Simulation summary

DFT-r2SCAN run on Pd-Ag compound Pd3Ag4 [C2/m, #12] finished: distance between nearest silver atoms = 2.68 angstrom, Pd–Ag nearest-neighbor distance = 2.70 angstrom, distance between nearest palladium atoms = 2.71 angstrom
DFT-r2SCAN run on chromium manganese boride CrMnB2 [Amm2, #38] finished: distance between nearest boron atoms = 1.78 angstrom, Cr–B nearest-neighbor distance = 2.16 angstrom, Mn–B nearest-neighbor distance = 2.17 angstrom
r2SCAN+rVV10 run on radium copper thorium selenide Ra2Cu2ThSe5 [C2/m, #12] finished: Cu–Se nearest-neighbor distance = 2.44 angstrom, Th–Se nearest-neighbor distance = 2.88 angstrom, Ra–Se nearest-neighbor distance = 3.25 angstrom
r2SCAN+rVV10 run on La2 P1 Se1 [Pmmn, #59] finished: La–P nearest-neighbor distance = 2.93 angstrom, La–Se nearest-neighbor distance = 3.03 angstrom
DFT-r2SCAN run on Aurivillius-phase BaBi2Ta2O9 [I4/mmm, #139] finished: Ta–O nearest-neighbor distance = 1.87 angstrom, Bi–O nearest-neighbor distance = 2.31 angstrom, Ba–O nearest-neighbor distance = 2.78 angstrom
r2SCAN+U run on Fe1 K3 O9 Te2 [P-3m1, #164] finished: Te–O nearest-neighbor distance = 1.88 angstrom, Fe–O nearest-neighbor distance = 2.03 angstrom, K–O nearest-neighbor distance = 2.76 angstrom
r2SCAN+rVV10 run on C13H9NO2 [P21, #4] finished: C–H nearest-neighbor distance = 1.08 angstrom, C–O nearest-neighbor distance = 1.22 angstrom, distance between nearest carbon atoms = 1.35 angstrom, C–N nearest-neighbor distance = 1.36 angstrom
DFT-r2SCAN run on potassium calcium fluoride K4CaF6 [R-3c, #167] finished: Ca–F nearest-neighbor distance = 2.23 angstrom, K–F nearest-neighbor distance = 2.61 angstrom